* BaSrBi2 [Pmma]: r2SCAN, from the optical spectrum plasma energy of the free electrons 3.92 eV